Computed values

With r2SCAN+rVV10, we obtain for C16H17N3O2 (space group P-1, no. 2) an avg. Bader vol. (C) of 9.6 Å3, an avg. Bader vol. (H) of 5.7 Å3, an avg. Bader vol. (O) of 17.4 Å3 and an avg. Bader vol. (N) of 15.5 Å3. Calculations on RbHg2Br5 (space group P21/m) with r2SCAN+rVV10 yield a computed electronic band gap of 2.26 eV. Calculations on HgPaCl4 (space group Imma, no. 74) with r2SCAN+rVV10 yield an energy above the convex hull of 161 meV per atom, an E_coh of 3.89 eV per atom, a density ρ of 4.71 g/cm^3 and an energy of formation including the spin-orbit interaction of -1.734 eV per atom. Calculations on V2MoRh9 (space group R3m) with DFT-r2SCAN yield a vanadium 3d occupation number per atom of 3.7, a vanadium 3d band centre (filled states only, Fermi level at zero) of -2.41 eV, a molybdenum 4d occupation number per atom of 5.1, a molybdenum 4d band centre (filled states only, Fermi level at zero) of -3.40 eV, a rhodium 4d occupation number per atom of 8.2 and a rhodium 4d band centre (filled states only, Fermi level at zero) of -3.31 eV. Calculations on Zr4FePt (space group I422) with DFT-r2SCAN yield a plasma frequency ωp of 2.33 eV, a square root of the mean-square Fermi velocity of 2.06 ×10⁵ m/s, a resistivity–mean free path product (ρλ) of 20.8 ×10⁻¹⁶ Ω m², a smallest intraband plasma frequency of 2.11 eV, a maximum plasma frequency of 2.71 eV and a best-axis ρλ of 15.7 ×10⁻¹⁶ Ω m². With r2SCAN+rVV10, we obtain for BaTeSe (space group Cc, no. 9) an energy above the convex hull of 100 meV per atom, an E_coh of 3.97 eV per atom, a density ρ of 5.17 g/cm^3 and an energy of formation including the spin-orbit interaction of -1.494 eV per atom. With DFT-r2SCAN, we obtain for Eu2AuGe3 (space group Fmmm, no. 69) an avg. Bader vol. (Eu) of 20.7 Å3, an avg. Bader vol. (Au) of 27.8 Å3 and an avg. Bader vol. (Ge) of 24.0 Å3. Calculations on Ba4PuCl10 (space group I4/m, no. 87) with r2SCAN+rVV10 yield a NN Pu–Cl separation of 3.02 Å and a NN Ba–Cl separation of 3.13 Å. Calculations on Hf2CrAl3 (space group P63/mmc, no. 194) with DFT-r2SCAN yield a closest Al–Al contact distance of 2.60 Å, a NN Cr–Al separation of 2.63 Å and a NN Hf–Al separation of 3.00 Å. With r2SCAN+rVV10, we obtain for Cs2RbPbBr5 (space group Immm, no. 71) an enthalpy of formation of -1.65 eV per atom. With DFT-r2SCAN, we obtain for CaNi2Sn (space group P63/mmc, no. 194) a plasma frequency ωp of 5.16 eV, a square root of the mean-square Fermi velocity of 6.03 ×10⁵ m/s, a resistivity–mean free path product (ρλ) of 11.5 ×10⁻¹⁶ Ω m², a smallest intraband plasma frequency of 2.98 eV, a maximum plasma frequency of 5.96 eV and a best-axis ρλ of 8.84 ×10⁻¹⁶ Ω m². Calculations on Ni3Rh2Se8 (space group C2/m, no. 12) with DFT-r2SCAN yield a NN Ni–Se separation of 2.38 Å and a NN Rh–Se separation of 2.39 Å. With r2SCAN+U, we obtain for CaFeO2I (space group C2/m, no. 12) a volume of 21.2 Å³/atom. Calculations on CaPtAu (space group Imma, no. 74) with DFT-r2SCAN yield a Ca 3d PDOS at EF (states/eV/Ca atom) of 0.16, a Pt 5d PDOS at EF (states/eV/Pt atom) of 0.18 and an Au 5d PDOS at EF (states/eV/Au atom) of 0.065. Calculations on Fr2PdPo2 (space group Immm) with r2SCAN + spin-orbit coupling yield a valence-band spin splitting of 0.00 meV, a VB spin-splitting coefficient α of 0.00 eV Å, a conduction-band spin splitting Δc of 0.00 meV and a spin-splitting coefficient αCB of 0.00 eV Å. With DFT-HSE06, we obtain for C4H5N3I2 (space group P-1, no. 2) a computed smallest valence-to-conduction band separation at the same k-point of 4.61 eV, a computed band gap in the presence of spin-orbit coupling of 4.53 eV and a computed direct band gap with SOC of 4.55 eV. With DFT-r2SCAN, we obtain for Ba2BiNbO6 (space group C2/m, no. 12) a K0 of 134 GPa. With r2SCAN+U+rVV10, we obtain for Tl2PbMnCl8 (space group P2/m, no. 10) an electronic density of states N(EF) with SO coupling of 0.27 per eV per atom. Calculations on Li3CuB3O7 (space group P-1, no. 2) with r2SCAN+U yield a net magnetic moment μ of 0.00 Bohr magnetons per atom. Calculations on BiPtF7 (space group P21/c) with DFT-r2SCAN yield a shear modulus of 24.4 GPa, an E-modulus of 62.6 GPa, a Poisson's coefficient ν of 0.28, a density ρ of 6.69 g/cm^3, an incompressibility K of 45.5 GPa and a universal elastic anisotropy (AU) of 2.9. With DFT-r2SCAN, we obtain for La4AgAuN (space group Cmcm, no. 63) a ⟨q_Bader⟩(La) of 1.38 e, a ⟨q_Bader⟩(Ag) of -1.71 e, a ⟨q_Bader⟩(Au) of -1.98 e and a ⟨q_Bader⟩(N) of -1.82 e. With r2SCAN+U, we obtain for SrPuBr6 (space group R-3, no. 148) a spontaneous magnetization of 0.16 T. Calculations on TaRhPd2 (space group P4/mmm, no. 123) with DFT-r2SCAN yield a volume of 14.9 Å³/atom. With r2SCAN+rVV10, we obtain for YInS3 (space group Ama2, no. 40) (remark: elastically unstable) a density ρ of 3.67 g/cm^3. Calculations on La2FeSn2 (space group C2/m, no. 12) with DFT-r2SCAN yield a tin 5s occupation number per atom of 1.4, a tin 5s band centre (filled states only, Fermi level at zero) of -7.46 eV, a tin 5p occupation number per atom of 3.0 and a tin 5p band centre (filled states only, Fermi level at zero) of -2.15 eV. Calculations on ZrTiSe3 (space group C2/m, no. 12) with DFT-r2SCAN yield a zirconium 4d occupation number per atom of 2.9, a titanium 3d occupation number per atom of 2.8, a titanium 3d band centre (filled states only, Fermi level at zero) of -2.40 eV, a selenium 4p occupation number per atom of 4.6 and a selenium 4p band centre (filled states only, Fermi level at zero) of -3.94 eV. Calculations on cubic Zn-Cl boracite (Zn3B7O13Cl) with DFT-r2SCAN yield a volume of 9.1 Å³/atom. Calculations on NiPtSb4 (space group P2/m, no. 10) with DFT-r2SCAN yield an interband part of Im ε(ω) at a photon energy of 3 eV of 19 and an interband part of Im ε(ω) at a photon energy of 5 eV of 7.3. With r2SCAN+U, we obtain for Ba3Mn2MoO9 (space group P-3m1) a net magnetic moment μ of 0.53 Bohr magnetons per atom. Calculations on SrAgScTe2Se (space group Cmcm) with r2SCAN+rVV10 yield a ∂Eg/∂p of -45.7 meV/GPa, a computed V(dE_g/dV) of 2.24 eV, a computed direct band gap deformation potential ∂Eg,dir/∂ln V of 1.74 eV and an incompressibility K of 49.1 GPa. With r2SCAN shifted to the HSE06 gap, we obtain for BaSi6N8 (space group Imm2, no. 44) a RI at 589 nm (along a) of 2.07, a refractive index nb at 589 nm of 2.09 and a refractive index nc at 589 nm of 2.11. With DFT-r2SCAN, we obtain for Cu3CdTi4O12 (space group Im-3) an electron effective mass of 2.00 m0.